Compound & Symmetry & Case & Theory & Remark & Formation energy [eV] \\
\hline
Al₄CdP₄Se & R3m, #160 & V_Al (q = 0) (site 4 of 4), 40-atom cell, chemical potentials of the pure elements & SevenNet-l3i5+D3(BJ) (machine-learned potential) & - & 4.37 \\
AsIrTe & P2₁/c, #14 & V_Ir (q = 0), 24-atom cell, chemical potentials of the pure elements & WC & doubtful: it includes the strain energy of another functional's geometry & 3.10 \\
AgAl₃Sc₄ & Pmmm, #47 & Al_Sc (q = 0) (next to 4 Ag and 4 Al), 32-atom cell, chemical potentials of the pure elements & r²SCAN+SOC & doubtful: it includes the strain energy of another functional's geometry & 0.67 \\
Ca₅CdCu₂ & I4/mcm, #140 & V_Cd (q = 0), 32-atom cell, chemical potentials of the pure elements & SevenNet-0 (machine-learned potential) & - & 0.97 \\
NbRh₂Ta₅ & P-4m2, #115 & V_Rh (q = 0), 32-atom cell, chemical potentials of the pure elements & r²SCAN+D3(BJ) & - & 5.52 \\
Ni₃Sn₇ & Im-3m, #229 & Sn_Ni (q = 0), 40-atom supercell, Sn-rich conditions & SevenNet-l3i5 (machine-learned potential) & - & 0.93 \\
Cu₉Pd₂Rh & P4/mmm, #123 & V_Rh (q = 0), 48-atom cell, chemical potentials of the pure elements & DFT-r2SCAN & - & 1.04 \\
Cu₄ScY₅ & P4/mmm, #123 & V_Cu (q = 0) (site 1 of 2), 40-atom cell, chemical potentials of the pure elements & DFT-PBEsol & - & 1.12 \\